Calculated properties

trigonal CGe3Si4 in P3m1; r2SCAN; bulk modulus K: 94 GPa
tetragonal Mg2Pb2Se5Sn in I4mm; HSE06; theoretical min. direct gap: 1.005 eV
monoclinic Al7Fe2NiRu4 in C2/m; PBEsol; net magnetic moment μ: 0.19 μB per atom
tetragonal AuRh5 in P4/mmm, on the lattice of Rh5Ni; AM05; density of states within about 0.2 eV of the Fermi energy: 1.185 states/eV per atom
rhombohedral Ca6MoO12W in R-3, +3% uniaxial strain along [11-20], other dimensions held; PBEsol; theoretical min. direct gap: 2.745 eV
triclinic O8P2Zn3 in P-1, -0.75% uniaxial strain along [010]; N12; harmonic mean of the directional hole effective masses: 2.094 m_e
rhombohedral Al2As3In2Sb in R3m; r2SCAN; cell volume per atom: 27.1 Å^3/atom
Hf4TiN4 in I4/m; BEEF-vdW; formation energy per atom: -1.51 eV per atom
Ti3Nb3Au2 in R32; r2SCAN; formation energy per atom: -0.31 eV per atom
tetragonal S2Sm in P4/nmm; rVV10; formation energy per atom: -1.76 eV per atom
monoclinic Cd2GaLiSSe3 in Cm, Cm order with 50% unlike pairs; AM05 (remark: doubtful: it includes the strain energy of another functional's geometry); E − E(Cm order, 67% unlike pairs): 24.95 meV atom⁻¹
trigonal F6NaRbRh in P312; HSE06; net magnetic moment μ: 0.11 μB per atom
triclinic AlS2 in P-1, on the lattice of GaS2; DSH; theoretical min. direct gap: 3.323 eV
Fe2CrCSn in P4/mmm, +1% biaxial strain in the (001) plane; r2SCAN; net magnetic moment μ: 1.32 μB per atom
monoclinic Ba2MnO8P2 in C2/m, +1.6% biaxial strain in the (001) plane; GAM; net magnetic moment μ: 0.38 μB per atom
Fe6TeSSe in Cm; PBEsol; average distance from the Fe site to its first coordination shell: 2.416 angstrom